Simulation summary

KBaYWO6 [F-43m] by r2SCAN meta-GGA => volume 14.5 A^3/atom
orthorhombic MnPdPt2O6(021) [Cmmm, no. 65] by r2SCAN+U => ionisation energy 5.76 eV
zinc-blende AlP(110) [F-43m, no. 216] by r2SCAN+rVV10 => γ_surf 1.17 J/m^2
tetragonal LiCu5V2S8 [P-42m, no. 111], temperature: 300 by HSE06 hybrid DFT => HSE06 BTE lattice thermal conductivity κ_L in the best-conducting direction at 300 K 7.15 W m⁻¹ K⁻¹, Tr(κ_L)/3 of the isotope-pure crystal at 300 K from the phonon Boltzmann equation with HSE06 5.95 W m⁻¹ K⁻¹, relative contribution of four-phonon processes to the scattering of heat-carrying modes at 300 K, from the Boltzmann transport equation with HSE06 16.3 %, phonon MFP at 50% of cumulative κ_L at 300 K from the HSE06 Boltzmann transport equation 134.0 nm, lattice thermal conductivity κ_a at 300 K (Boltzmann transport, HSE06 hybrid functional) 7.15 W m⁻¹ K⁻¹, b-axis lattice thermal conductivity at 300 K (HSE06, phonon BTE) 7.15 W m⁻¹ K⁻¹
monoclinic Al7O3(PO4)5 [C2, no. 5] by r2SCAN meta-GGA => magnetization M 0.00 μB/atom
cubic Y2Si2O7 [Fd-3m, no. 227] by DD-r2SCANH with spin-orbit coupling => DD-r²SCANH direct–fundamental gap difference E_g,dir − E_g 0.12 eV
orthorhombic SbOF(101) [P212121, no. 19] by r2SCAN+D4 => ionisation energy 6.51 eV
YBe3O3F3 [R3] by HSE06 hybrid DFT => calculated minimum direct band gap 7.14 eV, bandgap calculated with spin–orbit coupling (SOC) 7.13 eV
PaReCo [Imma] by r2SCAN meta-GGA => ΔE_f -0.14 eV atom⁻¹
rhombohedral MoNOF7 [R3m, no. 160] by the Bethe-Salpeter equation for an X-ray absorption spectrum (on r2SCAN's bands) => BSE absorption cross-section at the first N K-edge peak 17.68 Mb
trigonal Ta6Si2O11 [P-3m1, no. 164] by r2SCAN meta-GGA => bulk elastic modulus 235 GPa
rhombohedral LiBeSb [R3m, no. 160] by HSE06 hybrid DFT => m*_DOS,e (HSE06) 2.14 m₀, electron complexity factor (HSE06) 13.2, effective mass m* of electrons along the axis of smallest mass from the HSE06 hybrid functional 0.28 m₀, largest principal electron effective mass (HSE06) 1.30 m₀, smallest HSE06 direct gap between the first and second conduction bands near the band edge 0.26 eV, assured electron complexity factor (HSE06) 13.2
BaHfInP3 [Cmcm] by r2SCAN meta-GGA => volumetric mass density 5.86 g/cc, energy relative to the most stable decomposition products 121 meV atom⁻¹, crystal binding energy relative to isolated atoms 4.42 eV atom⁻¹
HfBi [P4/nmm], (001) surface by r2SCAN+D4 => γ_surf 0.18 J/m^2
K14Cu30Au15 [P4/mmm], wavelength: 633, thickness: 10 by DFT (PBEsol) => minimum plasma frequency over polarization directions 0.85 eV, second-largest principal plasma energy ħω_p as a fraction of the largest 1, reflectivity R(λ = 633 nm) 34 %, −ε_1/ε_2 at 633 nm 0.00, CIE 1976 lightness (L*) 66, a* (redness/greenness) 2
SrO [P63/mmc] by r2SCAN+rVV10 => volumetric mass density 5.06 g/cc, crystal binding energy relative to isolated atoms 5.39 eV atom⁻¹ [experiment: SrO (Fm-3m): cohesive energy 240 kcal/mol; SrO (rock salt, Fm-3m): density 5.009 g/cm³ (298 K, X-ray density)]
CrB-type TaB(131) by r2SCAN meta-GGA => γ_surf 3.62 J/m^2
orthorhombic BiCu2O2(PO4) [Pnma, no. 62], element: O, hole: whole by r2SCAN meta-GGA => offset of the first spectral maximum above the first inflection 0.4 eV
cubic Sc3ZnN [Pm-3m, no. 221] by DFT (PBEsol) => volumetric mass density 4.31 g/cc, energy relative to the most stable decomposition products 18 meV atom⁻¹, total density of states (TDOS) at E_F 0.68 per eV per atom
tetragonal Ba2SnSbO6 [P4/mmm, no. 123] by r2SCAN+rVV10 => bulk elastic modulus 148 GPa
rhombohedral Sr2HfZrN4 [R-3m, no. 166], temperature: 300, bands: hse06, carriers: electrons, doping: 19 by phonons at Γ and the response to a field (r2SCAN) => AMSET input static dielectric constant ε_0 133.2, effective polar optical phonon energy 65 meV
orthorhombic Gd2Mn2Ni5Cu3(130) [Cmcm, no. 63] by r2SCAN meta-GGA => γ_surf 1.79 J/m^2
Ga2SbTe [P-3m1] by r2SCAN+rVV10 => magnetization M 0.00 μB/atom
Li3Pd4Be16Si [P-43m], spin-orbit: if heavy by r2SCAN meta-GGA => phonon-limited resistivity at 300 K along the most conductive direction (r2SCAN, with any spin-orbit correction) 15.42 uOhm cm, resistivity along the most resistive direction divided by that along the least resistive (r²SCAN, any spin-orbit correction included) 1.00, ρ_ph(77 K) from Ziman's formula (r2SCAN, with any SOC correction) 0.96 uOhm cm, relative temperature coefficient of the electron-phonon resistivity, d(ln ρ)/dT, at 300 K 0.491 % per K, Drude momentum relaxation time of electrons at 300 K in r2SCAN, with any spin-orbit coupling correction included 22.8 fs, unscreened free-carrier plasma energy (r2SCAN meta-GGA, any SOC correction included) 3.73 eV
ZnCo2S4 [Fd-3m] by r2SCAN meta-GGA => volume 15.7 A^3/atom
FeCo4Ni2CuB4 [Pm], (10-3) surface by r2SCAN meta-GGA => γ_surf 2.66 J/m^2
rock-salt GeS by HSE06 hybrid DFT => ΔE_f -0.13 eV atom⁻¹ [experiment: GeS (orthorhombic, Pnma): formation enthalpy -69 kJ/mol]
zinc-blende GeSi [F-43m] by HSEsol => calculated minimum direct band gap 2.66 eV, bandgap calculated with spin–orbit coupling (SOC) 0.94 eV, volumetric mass density 3.99 g/cc, energy relative to the most stable decomposition products 13 meV atom⁻¹ [experiment: Si0.5Ge0.5 (alloy, amorphous): optical gap 1.43 eV (film, hydrogenated a-Si,Ge:H, about 50 at.% Ge, magnetron sputtered, Tauc plot)]
Sr2Y3N3H4 [I4/mmm] by r2SCAN meta-GGA => minimum splitting between the top two valence bands near the VBM 0.00 eV, smallest principal effective mass of holes 0.36 m₀, absolute VBM offset between spin channels 0.00 eV, VB1–VB2 splitting at the VBM 0.00 eV
cubic Cs4AgCl3 [Pm-3m, no. 221], temperature: 600, bands: hse06, doping: 21 by Boltzmann transport at a constant relaxation time (r2SCAN's bands fitted to HSE06's, with spin-orbit coupling) => S (n-type, 10²¹ cm⁻³, 600 K, constant τ) -154 μV/K, electron transport effective mass at 600 K and a carrier density of 10²¹ cm⁻³ 0.99 m₀, Fermi surface complexity factor at an electron concentration of 10²¹ cm⁻³ and 600 K 5.7, (S²σ)_max for electron doping (CRTA, τ = 10 fs, T = 600 K) 67.6 μW/(cm K²), best-axis power factor S²σ at optimal electron doping at 600 K for a relaxation time of 10 fs 67.6 μW/(cm K²), ratio of the maximum n-type power factor along the best axis to the worst-axis power factor at the same carrier concentration and 600 K 1.0
Fe2SiS4 [P-42m], (100) surface by r2SCAN meta-GGA => ionisation energy 5.64 eV
trigonal Sr2CaTi3Pd6Sb6(11-20) [P-3m1, no. 164] by r2SCAN meta-GGA => γ_surf 0.98 J/m^2